Simulation summary

## InNb3O9 (P21)
an optimally tuned hybrid (PBE-based) results
tuned share of exact exchange at short range: 20.7 %
spread of the Wannier function that it's tuned on: 1.17 Å²

## O6 Sr1 Te1 Zr1 (P312)
an optimally tuned hybrid (PBE-based) results
tuned share of exact exchange at short range: 26.4 %
spread of the Wannier function that it's tuned on: 1.54 Å²

## Ag1 In1 S4 Si1 (I$\bar{4}$)
an optimally tuned hybrid (PBE-based) results
tuned share of exact exchange at short range: 30.9 %
spread of the Wannier function that it's tuned on: 1.95 Å²